r2SCAN+rVV10 run on SrO(001) covered by Ag(001) (remark: this method failed a lab check: a work of adhesion's change between two substrates) finished: work of separation W_sep = 0.720 J/m², work of adhesion (capped at twice the metal surface energy) = 0.716 J/m², contact angle θ = 117 °
r2SCAN+rVV10 run on orthorhombic InGaN₂(010) [wurtzite (10-10)]/monoclinic HgCdO₂(100) interface, lattice match 2 finished: work of separation W_sep = 0.985 J/m², shortest interfacial contact distance = 1.49 Å, interfacial dipole = -0.486 eV
r2SCAN+rVV10 run on rhombohedral Bi₂Te₃(0001)/cubic ThO₂(111) interface finished: work of separation W_sep = 0.320 J/m², shortest interfacial contact distance = 3.15 Å, interfacial dipole = 0.112 eV
r2SCAN+rVV10 run on tetragonal CaO₂(001)/monoclinic BiVO₄(010) interface finished: work of separation W_sep = 0.507 J/m², shortest interfacial contact distance = 2.40 Å, interfacial dipole = -0.444 eV
r2SCAN+rVV10 run on tetragonal AlGaAs₂(100) [zincblende (110)]/cubic SiGe(110) interface finished: work of separation W_sep = 2.40 J/m², shortest interfacial contact distance = 2.38 Å, interfacial dipole = -0.450 eV
r2SCAN+rVV10 run on anti-ThCr2Si2-type La₂BiO₂(101)/tetragonal AlInAs₂(100) [zincblende (110)] interface (remark: this method failed a lab check: work of separation) finished: work of separation W_sep = 0.933 J/m²
r2SCAN+rVV10 run on trigonal ZrSe₂(0001)/tetragonal BaTiO₃(100) interface finished: work of separation W_sep = 0.425 J/m², shortest interfacial contact distance = 3.33 Å
r2SCAN+rVV10 run on F-43m InSb(110) on F-43m AlAs(110) finished: work of separation W_sep = 0.650 J/m², shortest interfacial contact distance = 2.67 Å, interfacial dipole = -0.203 eV
r2SCAN+rVV10 run on face-centered cubic Pd(100)/tetragonal Cu₂ZnGeSe₄(001) interface (remark: this method failed a lab check: work of separation) finished: work of separation W_sep = 1.70 J/m²
r2SCAN+rVV10 run on cubic BAs(110)/cubic GaAs(110) interface finished: work of separation W_sep = 1.18 J/m², shortest interfacial contact distance = 2.05 Å, interfacial dipole = 0.608 eV
r2SCAN+rVV10 run on tetragonal TiAlN₂(001) [rock salt (100)]/orthorhombic Sb₂Se₃(101) interface (remark: this method failed a lab check: work of separation) finished: work of separation W_sep = 1.16 J/m²
r2SCAN+rVV10 run on SiO₂(101) [P4₁2₁2]/corundum-type Cr₂O₃(0001) interface finished: work of separation W_sep = 1.81 J/m², shortest interfacial contact distance = 1.61 Å, interfacial dipole = 3.31 eV